DFT results

r²SCAN+rVV10 gives MgFeAlS4 [P3m1] a net magnetization of 0.00 μB per atom.

r2SCAN meta-GGA gives Mo3N4 [Pbcn] a net magnetization of 0.00 μB per atom.

r²SCAN+rVV10 predicts that ZrMnP2S [Pmmn] has a net magnetization of 0.00 μB per atom.

r2SCAN meta-GGA predicts that Co2Be [I4/mmm] has a net magnetization of 0.92 μB per atom.